First-principles data

| Formula | Space group | System | Functional | Result |
|---|---|---|---|---|
| CoCu | R$\bar{3}$m | - | MACE-MPA-0 (machine-learned potential) | elastic stiffness coefficient c$_{44}$ 61.85 GPa; Poisson's ratio ν$_{H}$ in the Hill approximation 0.308; longitudinal sound velocity v$_{l}$ (polycrystalline) 5.592 km s⁻¹; transverse elastic wave velocity in the polycrystal 2.944 km s⁻¹; θ$_{D}$ from the mean sound velocity 434.9 K |
| Ga$_{5}$P$_{4}$Sb | I$\bar{4}$ | on the lattice of In5P4Sb | PBEsol | calculated band gap E$_{g}$ 0.00 eV |
| Mg$_{4}$InNbO$_{8}$ | I$\bar{4}$ | - | HSE06@PBE | calculated band gap E$_{g}$ 4.24 eV |
| HfTiTaN$_{3}$ | P$\bar{3}$m1 | P-3m1 order with 33% unlike pairs | r2SCAN | E$_{f}$ -1.60 eV/atom |